Computed values

Crystal & Space group & System & Theory & Remark & Result \\
\hline
BaBi5 & Immm & (100) surface, 7.6 Å film & r²SCAN+SOC & - & calculated band-gap energy 0.00 eV \\
monoclinic K$_2$Mn$_3$S$_4$ & P2/c, No. 13 & neutral H interstitial, supercell size: 36 atoms & r2SCAN & not the ground state & calculated largest energy gap near the Fermi level 1.014 eV; calculated HOMO-LUMO gap 1.014 eV \\
rutile WO2 & P42/mnm & (101) surface, 4.7 Å film & PBEsol & - & density of states N(E) averaged over approximately E$_F$ ± 0.2 eV 0.354 states/eV per atom \\
monoclinic Cs$_2$TiF$_4$Cl$_2$ & C2/m, No. 12 & - & PBEsol & - & a-axis length 11.25 Å; unit cell dimension b 6.851 Å; lattice constant c 7.158 Å; mass density 3.209 g/cc; mean nearest-neighbor separation 2.247 Å; lattice parameter β (conventional cell) 120.2 deg \\
trigonal CdHg$_2$ZnS$_4$ & P3m1, No. 156 & substitutional Sb on the Cd site, 1-in-4 replacement & r²SCAN+rVV10 & - & calculated largest energy gap near the Fermi level 0.642 eV; calculated HOMO-LUMO gap 0.000 eV \\
Ag5F6 & C2/m & (010) surface, 4.9 Å film & PBEsol & - & density of states N(E) averaged over approximately E$_F$ ± 0.2 eV 0.698 states/eV per atom \\
monoclinic Ag$_6$Al$_5$ & Cm, No. 8 & neutral Ag vacancy (site 1 of 6), supercell size: 33 atoms & HSE12s & - & density of states N(E) averaged over approximately E$_F$ ± 0.4 eV 0.278 states/eV per atom \\
glaserite-type Rb$_3$NaRu$_2$O$_8$ & - & substitutional F on the O site (2-fold site), 1-in-24 replacement & HSE06 & - & total magnetic moment per cell 11 μ_B; maximum local spin moment 0.938 μ_B \\